Crystal & System & Theory & Remark & Result \\
\hline
germanium (Ge) & interstitial aluminum, charge +1, no free-carrier scattering, 1e20 defects/cm³ & HSE06 (partly with r2SCAN force constants) + T-matrix and Boltzmann transport & the same calculation in r2SCAN missed its lab check on dopants that give free carriers; from a small supercell, whose images affect the defect strongly & avg. phonon-defect relaxation rate 1/τ_def (f = 0.5 THz) 0.020 ns⁻¹; avg. phonon-defect relaxation rate 1/τ_def (f = 1 THz) 0.35 ns⁻¹; avg. phonon-defect relaxation rate 1/τ_def (f = 1.5 THz) 3.6 ns⁻¹; avg. phonon-defect relaxation rate 1/τ_def (f = 2 THz) 57 ns⁻¹; avg. phonon-defect relaxation rate 1/τ_def (f = 3 THz) 42 ns⁻¹; avg. phonon-defect relaxation rate 1/τ_def (f = 4 THz) 120 ns⁻¹ \\
c-boron nitride & boron vacancies, charge -3, no free-carrier scattering, 1e20 defects/cm³ & HSE06 (partly with r2SCAN force constants) + T-matrix and Boltzmann transport & the same calculation in r2SCAN missed its lab check on dopants that give free carriers; the defect's scattering is probably a little low; a lower structure may have been missed; this charge state may not be the stable one & avg. phonon-defect relaxation rate 1/τ_def (f = 3 THz) 0.14 ns⁻¹; avg. phonon-defect relaxation rate 1/τ_def (f = 4 THz) 0.47 ns⁻¹; avg. phonon-defect relaxation rate 1/τ_def (f = 6 THz) 2.4 ns⁻¹; avg. phonon-defect relaxation rate 1/τ_def (f = 8 THz) 8.3 ns⁻¹; avg. phonon-defect relaxation rate 1/τ_def (f = 12 THz) 61 ns⁻¹; avg. phonon-defect relaxation rate 1/τ_def (f = 16 THz) 150 ns⁻¹ \\